Calculated properties

PBEsol on HSE06 geometries predicts that a boron substitutional next to the silicon self-interstitial in diamond cubic Si (space group Fd-3m) (charge 0, spin 1/2, about Cs symmetry, nucleus: Si with 4 Si at 2.32 to 2.38 Å, 4.58 Å from the atom with the most spin) (remark: this charge is never the stable one; rough, as it's sensitive to the k-mesh; the isotropic part lacks core polarization) has a ²⁹Si isotropic hyperfine coupling constant of -2.09 MHz and a ²⁹Si dipolar hyperfine coupling T (A∥ = a_iso + 2T) of -2.91 MHz.
CCSD(T)//ωB97X-D3(BJ) predicts that the gas-phase dissociative ionization e⁻ + Si(nPr)F3 → SiF3⁺ + nPr + 2 e⁻ (remark: not checked against measurements) has a thermochemical reaction threshold ΔE(0 K) of 13.30 eV.
LAK + Landauer transport gives the asymmetric 24.2° tilt grain boundary about [0001], (8 -9 1 0)/(2 -1 -1 0) in hcp Ru (remark: the same calculation in r2SCAN missed its lab check) an area-normalized resistance of 0.759 fΩ m², a mean electron reflection probability for incidence from the (8 -9 1 0) grain of 51.2 %, a mean electron reflection probability for incidence from the (2 -1 -1 0) grain of 53.7 % and a specific Landauer conductance (per unit area) of 0.6912 ×10¹⁵ S/m².
r2SCAN+rVV10 gives the ligand transfer F* + Al(CH3)3 → CH3* + AlF(CH3)2, which hands CH3 to a top Al atom (originally bonded to 2 O and 2 F) on surface-fluorinated α-Al2O3(0001), 10.2 F nm⁻² (surface unit cell of 1.37 nm²) (remark: this method missed its lab check on barriers; a higher saddle may lie on the way; the saddle may be that of another motion; the starting site has a lower form) a barrier height measured from the adsorbed state of 0.20 eV, a transition-state energy relative to the separated reactants of -1.30 eV, an E_TS − E_products(ads) of 0.34 eV and an effective barrier including desorption, defined as the largest rise from any state to a later state of 1.21 eV.
DD-r2SCAN predicts that As on O's site in monoclinic HfO2 (space group P21/c) (on the O site with 3 Hf neighbours at a mean 2.08 Å, net spin 0 μB at charge +7 and 1 μB at charge +6) (remark: it has rearranged away from the named sites; one charge is never the lowest (negative U); an unsure charge correction; the host also self-traps holes; such values missed their lab check) has a vertical luminescence energy for valence-band hole capture, initial defect charge +6 of 0.21 eV and an optical ionization energy (vertical) for hole detrapping from charge +7 of 5.01 eV.
harmonic transition-state theory on r2SCAN+rVV10//rev-vdW-DF2 predicts that Al(CH3)3* → Al(CH3)2* + CH3* on CH3-precovered, Al-terminated θ-CuAl2(001) (4.1 CH3/nm²) (1.46 nm² surface supercell) (remark: the same calculation in rev-vdW-DF2 missed its lab check on clean surfaces' barriers; the surface itself rearranges; the saddle has no imaginary mode on a rigid slab; may be too fast, as any rise to the separated fragments isn't counted) has a 200 °C forward rate constant, log10(k/s⁻¹) of 10.5, a 300 °C forward rate constant, log10(k/s⁻¹) of 10.7 and a 400 °C forward rate constant, log10(k/s⁻¹) of 10.8.
HSE06 on r2SCAN+rVV10 geometries predicts that O in place of N at the 180° domain wall on (11-20) in wurtzite AlN (the armchair inversion boundary, charge +1, one defect per 107 Å² of wall, wall moving held flat) (remark: not checked against measurements) has an E_b of the pristine domain wall (same wall area) of 2.017 eV.
transition-state theory on RPBE//r2SCAN+rVV10 gives the reaction AsH3(g) + H* → AsH2* + H2(g) (exchange with a surface group; the two bonds swap partners) at a surface Ge atom next to Si on H-covered Si(001)-2×1 (2.36 nm² cell) (remark: not checked against measurements) a log rate (base 10, s⁻¹ per free site) with the gas at 1 Torr as the initial state, at 400 °C of -11.2, a log rate (base 10, s⁻¹ per free site) with the gas at 1 Torr as the initial state, at 600 °C of -7.8, a log rate (base 10, s⁻¹ per free site) with the gas at 1 Torr as the initial state, at 800 °C of -5.7 and a log rate (base 10, s⁻¹ per free site) with the gas at 1 Torr as the initial state, at 1000 °C of -4.2.
HSE06 on r2SCAN geometries gives an O atom (bonded to 1 Ga and 3 Zn; 2.94 Å from the defect) at an O vacancy holding one H (charge -1; as H on metal; the missing O was bonded to 1 In, 1 Ga and 1 Zn; nearest metals In at 1.6 Å, Ga at 1.7 Å, Zn at 2.5 Å, Zn at 2.7 Å and Ga at 3.7 Å) in amorphous InGaZnO4 (remark: such values missed their lab check; a learned potential made the glass; metals trap two of the electrons, and in HSE06 such forms are almost never as stable as charge +1) a ¹⁷O quadrupolar coupling constant C_Q of -2.28 MHz.
rev-vdW-DF2//r2SCAN+rVV10 gives MoO2Cl2 adsorbed on amorphous Ta2O5 with 4.7 OH/nm² (1.27 nm² surface unit cell) (remark: not checked against measurements; includes a surface proton's move; one patch of a glass that a learned potential made; the slab has a lower form) an adsorption energy for molecular (undissociated) adsorption, negative if favourable of -1.54 eV.
harmonic transition-state theory on rev-vdW-DF2 gives the reaction Mo(CH2CHCH2)Cp(CO)2* → Mo(CH2CHCH2)Cp(CO)* + CO* on Mo(110) precovered with 2.9 CH2CHCH2 per nm² (1.75 nm² cell) (remark: this method missed its lab check on clean surfaces' barriers; the layer rearranges into a higher form than its reference, and a lower one may exist; an adsorbed state may be short-lived; the search may have missed a lower arrangement of the layer; only an estimate, as no saddle converged; may be too fast, as any rise to the separated fragments isn't counted) a 200 °C forward rate constant, log10(k/s⁻¹) of 7.4, a 300 °C forward rate constant, log10(k/s⁻¹) of 8.3 and a 400 °C forward rate constant, log10(k/s⁻¹) of 9.0.
HSE06 on r2SCAN geometries predicts that the nearest metal to an H on metal at interstitial H (charge -1) in a-In–Ga–Zn–O with cation ratio In:Ga:Zn = 1:2:1 (remark: such values missed their lab check; a learned potential made the glass; most sites include a lasting rearrangement of the glass; most sites probably have a lower form) has a magnitude of the ⁶⁷Zn quadrupole coupling constant C_Q, averaged over 8 sites where the metal is Zn of 24.2 MHz, a minimum magnitude of the ⁶⁷Zn quadrupolar coupling constant C_Q over 8 sites where that atom is Zn of 13.0 MHz, a maximum magnitude of the ⁶⁷Zn quadrupolar coupling constant C_Q over 8 sites where that atom is Zn of 37.0 MHz, a 1σ spread in the magnitude of C_Q(⁶⁷Zn) across 8 Zn sites of 8.0 MHz, a mean absolute ⁷¹Ga NQCC (C_Q) across 5 sites where that atom is Ga of 21.2 MHz and a smallest absolute ⁷¹Ga NQCC (C_Q) across 5 sites where that atom is Ga of 9.4 MHz.
r2SCAN+rVV10 predicts that a short-circuited Ir(001)/PbTiO3(001)/Ir(001) capacitor with a tetragonal P4mm film (17 cation planes thick, ending in TiO2, fcc Ir strained to fit the film, abrupt single-domain model, planes counted from the interface that the polarization points away from) (remark: not checked against measurements) has an out-of-plane polar off-centering of cations relative to anions in cation plane 7 of 0.28 Å, an out-of-plane polar off-centering of cations relative to anions in cation plane 8 of 0.37 Å, an out-of-plane polar off-centering of cations relative to anions in cation plane 9 of 0.28 Å, an out-of-plane polar off-centering of cations relative to anions in cation plane 10 of 0.37 Å, an out-of-plane polar off-centering of cations relative to anions in cation plane 11 of 0.28 Å and an out-of-plane polar off-centering of cations relative to anions in cation plane 12 of 0.37 Å.
HSE06 predicts that erbium-doped tetragonal HfO2 (space group P42/nmc) with Er on 6.25% of its cation sites and compensating vacancies on 1.56% of its O sites (zero external stress, random alloy modelled by one Hf30Er2O63 SQS) (remark: not checked against measurements; the tetragonal cell is distorted, and is tetragonal only on average; 4f levels left out) has a computed bandgap (counting any defect levels) of 6.05 eV.
r2SCAN+rVV10 predicts that a single Cr adatom on freestanding graphene with a divacancy passivated by 4 H atoms, one per edge atom (remark: this method missed its lab check) has a ΔE_TS for atom permeation, referenced to the gas-phase atom of -0.19 eV, a transition-state energy for passing through the sheet, relative to bulk Cr of 3.56 eV and a ΔE_TS for passing through the sheet (ref. adatom on pristine sheet) of 0.23 eV.
r2SCAN+rVV10 with HSE06 band edges gives a substitutional boron impurity at the tellurium site in rhombohedral Bi2Te3 (Wyckoff position 6c, coordinated by 3 Bi and 2 Te at 3.36 Å on average) (remark: a further charge may be stable; this method missed its lab check) a most positive stable charge of 3 e.
PBE0-D3(BJ)//ωB97X-D3(BJ) predicts that the gas-phase dissociative electron attachment e⁻ + Ni(CO)2(PH3) → Ni(CO)2⁻ + PH3 (remark: not checked against measurements; the double hybrid and the other functionals disagree) has a thermochemical reaction threshold ΔE(0 K) of 0.51 eV.
PBEsol + harmonic transition-state theory on rescaled r2SCAN geometries and vibrations gives interstitial carbon (C_i) diffusion in Al2 Au1 (space group Fm-3m) (remark: not checked against measurements) a log10 of the diffusion coefficient in m²/s at 100 °C of -15.2, a log10 of the diffusion coefficient in m²/s at 400 °C of -11.1, a log10 of the diffusion coefficient in m²/s at 800 °C of -9.2, an apparent activation energy of the diffusion coefficient at 400 °C of 0.69 eV and a base-10 logarithm of the Arrhenius prefactor for diffusion in m²/s at 400 °C of -6.0.
r2SCAN ΔSCF predicts that an O atom (of a hydroxyl; neighbours Ga at 1.97 Å (which has 5 O), Ga at 2.14 Å (5 O), Ga at 2.16 Å (4 O); H at 1.001 Å; 1.0 Å from the defect) at interstitial H (charge -1; as a hydroxyl; nearest metals Ga at 2.6 Å, Ga at 2.6 Å, Ga at 2.8 Å, Ga at 2.8 Å and Ga at 2.9 Å) in amorphous Ga2O3 (remark: a learned potential made the glass; metals trap two of the electrons, and in HSE06 such forms are almost never as stable as charge +1; without the cell's charged background, about 0.2 eV higher per unit of positive charge) has an O 1s core-level shift (CLS) from the mean O binding energy in the pristine film of 0.37 eV.
PBEsol predicts that antipolar orthorhombic (Pbca) HfO2 with C on 6.25% of the cation sites (stress-free, one quasi-random Hf30C2O64 cell) (remark: not checked against measurements) has a shortest edge length of the pseudo-cubic unit cell of 5.008 Å, a second-longest pseudocubic lattice parameter of 5.055 Å and a longest pseudocubic lattice parameter of 5.207 Å.
PBEsol on r2SCAN geometries gives slip by 1/2[1-11] on the (110) plane in Ga1 Ni1 (space group Pm-3m) (remark: not checked against measurements) a generalised stacking fault energy at complete slip, with relaxation restricted to the normal direction of 521 mJ/m².
rev-vdW-DF2 predicts that the reaction Co(Me-amd)2(g) + 6 SiH2Cl2(g) → CoSi2(s) + 2 CH3NC(CH3)NCH2(g) + 4 SiHCl3(g) + 5 H2(g) (Me-amd: N,N'-dimethylacetamidinate) (remark: this method missed its lab check, putting depositions too far uphill) has a ZPE-uncorrected reaction energy (electronic energies only) of -0.29 eV, a reaction free energy at 200 °C with each gas at 1 bar of -2.66 eV, a reaction free energy at 300 °C with each gas at 1 bar of -3.05 eV and a reaction free energy at 400 °C with each gas at 1 bar of -3.46 eV.
rev-vdW-DF2//r2SCAN+rVV10 predicts that the reaction O-SiMe3* + [AlMe2(OiPr)]2 → O-Al2Me3(OiPr)2* + SiMe4 (inhibitor's displacement; following O-H* + SiMe3(NMe2) → O-SiMe3* + HNMe2; the grafted Si is bonded to one O of the surface) on α-cristobalite SiO2(101) surface with a single-silanol density of 4.9 nm⁻² (surface cell area 1.63 nm²) (remark: not checked against measurements) has a ΔE‡ (from the adsorbed state) of 2.83 eV, a transition-state energy relative to the separated reactants of 2.01 eV, a barrier for the back reaction of the adsorbed products of 3.17 eV and an energetic span of the reaction path, desorption included (largest rise from any state to a later one) of 2.83 eV.
ωB97M-V/C-PCM//B3LYP-D4 gives the aqueous cleavage of the Si-N bond of Si(SiH3)(NH2)2-NHSiH3 (a cluster model of silicon-rich nitride) by water (helped by H3PO4) (3 further explicit waters, etchant at 1 mol/L, an alternative to the lowest path found, associative path) (remark: this method missed its lab check; ωB97M-V's Si-N barriers are far below those from measured etch rates) a ΔG‡(25 °C, largest rise from reactants or any earlier minimum) of 76.1 kJ mol⁻¹.